Computed values

Compound; Space group; Case; Method; Remark; Surface formation energy [J/m2]
Sr₂CaWO₆; No. 14; (011) slab; r2SCAN; perhaps lowered by a distortion; 1.24
Ca₄YO(BO₃)₃ (yttrium calcium oxyborate); No. 8; (130) slab; r2SCAN; -; 1.08
TmNiSi₂; No. 63; (131) slab, no spin; r2SCAN; -; 1.47
SnSe2; I-42d; (112) surface; r²SCAN+rVV10; -; 0.52
RbBiS₂; No. 166; (101̄1) slab; r²SCAN+rVV10; -; 0.42
Bi₆MoO₁₂; No. 4; (001) slab; r2SCAN; -; 0.30
NaHgIn; No. 62; (100) slab; r2SCAN; -; 0.50
GePN3; P21; (11-1) surface; r2SCAN; may be polar; 1.77